Calculated properties

Compound; Space group; Case; Functional; Result
Nb3Ti2S2; No. 139; -; r²SCAN; magnetization M 0.0 μB/atom
BaSrTh2N4; P-6m2; gap: HSE06, wavelength: 589, thickness: 500; r2SCAN+rVV10; theoretical Kane energy at the minimum direct band gap 0.28 eV
chalcopyrite BeCN2; No. 122; -; HSE; "theoretical smallest direct gap 5.18 eV; calculated density 3.38 g/cc"
MgCdS4C4N4; No. 7; -; r²SCAN; cell volume per atom 25 Å³ per atom
Bi2Ba2O5; No. 14; -; r²SCAN; magnetization M 0.0 μB/atom
AgCuBa3; No. 187; -; r²SCAN; cell volume per atom 45 Å³ per atom
defect chalcopyrite zinc indium telluride; -; -; r2SCAN+rVV10 with independent particles and r2SCAN+rVV10's gap, where absorption reaches 1 per μm; photon energy at which the absorption coefficient reaches 1 μm⁻¹ 1.45 eV
BiSbTeS2; No. 166; -; r2SCAN+rVV10; "frequency of the softest optical mode at the Brillouin-zone center 16 cm⁻¹; highest phonon frequency at Γ with the non-analytical term correction 253 cm⁻¹; average frequency of the IR-active modes 92 cm⁻¹"